a free-standing (101) film of 6 cation layers cut from tetragonal (P42/nmc) HfO2, indexed on a 3.6 × 3.6 × 5.2 Å cell, bare, doped with 1 N for O and 1 F for O per 45 Å² cell, dopants in the second cation layer / r²SCAN+rVV10 (remark: not checked against measurements; includes the doped film's leaving its phase; the k-mesh can miss a band edge) / ionisation energy (face near the dopants): 4.86 eV / ionisation energy (far face): 7.25 eV / electron affinity (face near the dopants): 2.16 eV / electron affinity (far face): 4.55 eV / calculated band gap (counting any surface states): 2.7 eV
Pca2_1 ZrO<sub>2</sub> (010) slab in vacuum (6 cation layers), polar axis c, at +1.5% biaxial strain, bare / r²SCAN+rVV10 (remark: not checked against measurements; it may have no barrier to the lower form; only metastable; the k-mesh can miss a band edge) / ionisation energy (mean of both faces): 7.39 eV / electron affinity (mean of both faces): 3.41 eV / calculated band gap (counting any surface states): 4.0 eV
a free-standing (101) film of 8 cation layers cut from polar orthorhombic (Pca21) Hf0.5Zr0.5O2, polar axis c, Hf and Zr in alternate planes, with 1 × (OH⁻ added on the positive face and H⁺ added on the negative face) per 37 Å² cell / r²SCAN+rVV10 (remark: not checked against measurements; sensitive to the arrangement of H; the k-mesh can miss a band edge) / ionisation energy (polarization's positive face): 6.26 eV / ionisation energy (polarization's negative face): 6.11 eV / electron affinity (polarization's positive face): 1.88 eV / electron affinity (polarization's negative face): 1.73 eV / calculated band gap (counting any surface states): 4.4 eV